Computed values

| Compound | Symmetry | Case | Functional | Result |
|---|---|---|---|---|
| monoclinic CaV2O6 (calcium metavanadate) | C2/m | - | r2SCAN+U | crystallographic density Dx 3.10 g/cm³; decomposition energy ΔEd (compound minus competing phases) -11 meV/atom |
| cubic Mg2CuZn3 | P4_332 | - | r2SCAN meta-GGA | ΔHf -0.20 eV atom⁻¹ |
| tetragonal RbLiO(001) | P4/nmm | - | band alignment in G0W0 (on r2SCAN's bands) | ionisation energy of the most stable surface (G₀W₀) 2.65 eV; G0W0 electron affinity -1.48 eV |
| orthorhombic GeF2 (germanium(II) fluoride) | Pnma | anion: F | r2SCAN+D4 | ΔE_rxn for hydrolytic decomposition yielding HF 0.02 eV per H₂O |
| orthorhombic Na2O (disodium oxide) | Pnma | - | r2SCAN meta-GGA | total magnetic moment per atom 0.00 μB per atom |
| tetragonal Mg3WN4 | I-42m | - | HSE06 hybrid DFT | average volume per atom 12.9 Å3/atom |
| monoclinic Sn3WTeSe4 | Pc | - | the study of doping limits (r2SCAN+rVV10, against HSE06's band edges) | Fermi-level limit for hole doping, measured upward from the top of the valence band -0.45 eV; n-type Fermi-level pinning position below the conduction band edge 0.20 eV |
| CsKZn2O3 | Cm | - | HSE06 hybrid DFT | theoretical band-gap energy 3.14 eV |
| orthorhombic NdBCS | Cmce | - | r2SCAN meta-GGA | average volume per atom 14.9 Å3/atom |
| NbRh3Ga2 | P4/nmm | (001) surface, sites: 2 | the study of adsorption in the RPA (on RPBE's orbitals and structures) | energy of on-top H relative to its most favourable other adsorption site in the random phase approximation 0.14 eV |
| tetragonal CaSb2O4 | P4_2/mbc | - | HSE06 hybrid DFT | theoretical band-gap energy 3.61 eV |
| HfPdGe | F-43m | interstitial He | r2SCAN meta-GGA | binding energy Eb of one inserted He atom -1.19 eV; ΔV_rel(He_i) 3.1 Å^3; change in total magnetization of the cell upon insertion of one He atom 0.00 Bohr magnetons |
| K2BaCaH6 | P21/c | - | r2SCAN meta-GGA | crystallographic density Dx 2.12 g/cm³; cohesion energy 2.41 eV atom⁻¹ |
| trigonal YbBe11Se12 | P31m | - | HSE06 hybrid DFT | crystallographic density Dx 3.51 g/cm³; decomposition energy ΔEd (compound minus competing phases) 291 meV/atom |
| In23SnGeBi23 | Pm | - | r2SCAN+rVV10 | crystallographic density Dx 8.73 g/cm³; decomposition energy ΔEd (compound minus competing phases) 30 meV/atom; cohesion energy 2.65 eV atom⁻¹; electronic DOS g(EF) 0.24 per eV per atom |
| orthorhombic BaHgSe2 | Pnma | - | r2SCAN+rVV10 | bulk modulus B 37 GPa |
| trigonal Ac3O4 | P-31m | - | r2SCAN meta-GGA | crystallographic density Dx 8.69 g/cm³; decomposition energy ΔEd (compound minus competing phases) 35 meV/atom; cohesion energy 6.53 eV atom⁻¹ |
| orthorhombic Co16Al15B | Cmmm | - | r2SCAN meta-GGA | max. atomic moment 0.72 Bohr magnetons; Js 0.00 T; abs((N_↑ − N_↓)/(N_↑ + N_↓)) at EF 0.00 % |
| trigonal Ir3ZnGa2 | P-3m1 | - | revTPSS | average volume per atom 13.5 Å3/atom |
| tetragonal Ta2S | P4/nmm | - | r2SCAN+D4 | shear modulus 66 GPa; Young's modulus E 161 GPa |
| orthorhombic Cs3CaSn2Br9 | Ima2 | - | HSE06 with spin-orbit coupling | theoretical band-gap energy 1.48 eV |
| In2AsP | Pna21 | - | r2SCAN meta-GGA | total magnetic moment per atom 0.00 μB per atom |
| K2Th3As3S2 | I4/mmm | - | r2SCAN+rVV10 | ΔHf -1.59 eV atom⁻¹ |
| RbAg7Al7MoF32 | P1 | - | r2SCAN meta-GGA | bulk modulus B 48 GPa |